DFT results

Crystal	Space group	Method	Result	experiment
Li3Sb	Immm	evGW@r²SCAN	calculated E_gap 1.5 eV	Li3Sb (hexagonal, P63/mmc): band gap = 1.0 eV (n-type photocathode)
Ba2SrCaSe3S	Pm	PET-MAD-S 1.6 (machine-learned potential)	transverse elastic wave velocity in the polycrystal 2.530 km s⁻¹; θD from elastic constants 264.6 K	-